Simulation summary

Formula, Case, Method, Remark, Result
clean TiN(100), "reaction [C2H3O2]* + WF6 → F* + [C2H3O2]WF5* at a full inhibitor layer of acetic acid (bound by AcOH → C2H3O2* + ½ H2; 5.6 per nm²), less one molecule per cell,, in-plane cell area 1.78 nm²", rev-vdW-DF2//r2SCAN+rVV10, not checked against measurements; other bonds change too, reaction energy (from the separated reactants to the adsorbed products) -0.53 eV
4H-silicon carbide, "F interstitial complexed with P incorporated on the Si sublattice, energetically preferred configuration in each charge state", HSE, the pair may not be bound; not checked against measurements, "relaxation volume (charge +2, Fermi level at the valence band top) 7.6 Å³; relaxation volume (charge +2, Fermi level at the conduction band bottom) 8.3 Å³; slope of the formation energy with tensile biaxial strain in the (001) plane (charge +2, Fermi level at the valence band top) -64 meV/%; slope of the formation energy with tensile strain under uniaxial stress along [100] (charge +2, Fermi level at the valence band top, minimum over orientations) -27 meV/%; slope of the formation energy with tensile strain under uniaxial stress along [100] (charge +2, Fermi level at the valence band top, maximum over orientations) -24 meV/%"
cyclo[CCH2CH2CHCHCH2CH2CH]* + O* → cyclo[CCCH2CH2CHCHCH2CH2]* + OH* on Ru(0001), -, harmonic transition-state theory on RPBE//rev-vdW-DF2, -, "log10 of the forward rate constant in s⁻¹ (200 °C, per site at unit coverages) 2.2; log10 of the forward rate constant in s⁻¹ (300 °C, per site at unit coverages) 4.2; log10 of the forward rate constant in s⁻¹ (400 °C, per site at unit coverages) 5.6; log10 of the backward rate constant in s⁻¹ (300 °C, per site at unit coverages) 4.7"
reaction Ir(cod)(Cp)* → Ir(Cp)* + cod* on Ir(111), "cod: 1,5-cyclooctadiene", r2SCAN+rVV10//rev-vdW-DF2, this method puts whole depositions too far uphill, reaction energy (each species adsorbed separately) -2.41 eV
a free-standing (110) film of 4 cation layers cut from rutile (P42/mnm) SnO2, bare, r2SCAN+rVV10, not checked against measurements, "mean bond length in cation layer 1 (counted from the surface, mean of both faces) 2.052 Å; mean bond length in cation layer 2 (counted from the surface, mean of both faces) 2.062 Å"
gas-phase bond fission of ClNO yielding NCl + O, -, r2SCAN-D4//ωB97X-D3(BJ), not checked against measurements, bond dissociation energy at 0 K 5.35 eV
clean GaAs(111)B-2×2, "neutral P atom on As's site, 1.66 nm² cell", r2SCAN+rVV10, this method missed its lab check, segregation energy from the fifth atomic layer to an adatom's place (negative if favourable) 0.28 eV; segregation energy from the fifth atomic layer to the top atomic layer (a site that bears an adatom) (negative if favourable) 0.05 eV; segregation energy from the fifth atomic layer to the top atomic layer (a threefold site) (negative if favourable) 0.18 eV; segregation energy from the fifth atomic layer to the third atomic layer (negative if favourable) -0.08 eV
clean (111) surface of copper, "reaction [C2H3O2]* + HfCl4 → Cl* + [C2H3O2]HfCl3* at a full inhibitor layer of acetic acid (bound by AcOH → C2H3O2* + ½ H2; 6.7 per nm²), 1.48 nm² supercell, gas pressure 10 Pa", transition-state theory on rev-vdW-DF2//r2SCAN+rVV10, "not checked against measurements; the product can fall back, so it assumes a further step that takes 1 s; with estimated vibrations", "log10 of the net rate per site in s⁻¹, ignoring competing reactions (150 °C) -1.4; log10 of the net rate per site in s⁻¹, ignoring competing reactions (250 °C) -3.5; log10 of the net rate per site in s⁻¹, ignoring competing reactions (350 °C) -4.8"